Within ωB97M-V//r2SCAN+rVV10 with a CCSD(T) cluster correction, the reaction O-AlMe(OiPr)* + OH → O-Al(OH)(OiPr)* + Me (ligand's substitution by a radical; following O-H* + AlMe2(OiPr) → O-AlMe(OiPr)* + CH4; the grafted Al is bonded to one O and one OH of the surface) on α-cristobalite SiO2(101) with 4.9 single silanols per nm² (1.63 nm² cell) (remark: not checked against measurements) is found to have an E(separated products) − E(separated reactants) of -2.04 eV, a reaction energy excluding product desorption (separated reactants to adsorbed products) of -2.32 eV and a desorption energy of the gas-phase product of 0.28 eV.

Within r2SCAN+rVV10, (Mg, Ti) co-doped layered hexagonal Al₀.₇₅Sc₀.₂₅N with 8.33% Mg and 8.33% Ti on the cation sites, layers held flat (relaxed lattice parameters and positions (zero stress), one Al₂₈Sc₁₂Ti₄Mg₄N₄₈ SQS, no configurational averaging) (remark: not checked against measurements) is found to have an energy above the wurtzite phase of 44.3 meV per formula unit.

Within r2SCAN+rVV10, a Re adatom on Cu(100) (remark: functionals disagree on its spin) is found to have an energy change on exchange with a surface atom of -1.075 eV.

Within rev-vdW-DF2, Rh in place of one Ni atom 3.8 Å below the Ni-terminated δ-Ni2Si(100) surface (axes b < a < c) is found to have a height h of Rh above the top atoms of the bare surface of -3.68 Å, a Rh off-centering distance of 0.09 Å, a distance between Rh and the closest Si atom of 2.33 Å, a distance between Rh and the closest Ni atom of 2.63 Å, an atoms-in-molecules (AIM) charge of rhodium of -0.97 e and a maximum host-atom displacement Δr_max of 0.14 Å.